Computed values

Pd4AuSe8 in F-43m, No. 216 by r²SCAN → real part of the dielectric function at 633 nm 3.8, optical dielectric constant (imaginary part, 633 nm) 21
Ca8NiAu2 in C2/m by r²SCAN → real part of the dielectric function at 633 nm -8.7, optical dielectric constant (imaginary part, 633 nm) 9.1
Y3Rh4B4C3 in I4/mmm, No. 139 by r²SCAN → real part of the dielectric function at 633 nm 0.46, optical dielectric constant (imaginary part, 633 nm) 15
SrAgIn3 in I4mm, No. 107 by r²SCAN → real part of the dielectric function at 633 nm -5.6, optical dielectric constant (imaginary part, 633 nm) 17